First-principles data

Q: What does r2SCAN give for tetragonal CrRh₄CuAl₂ (P4/mmm)?
A: The largest on-site spin moment (sphere-integrated) is 2.59 μB.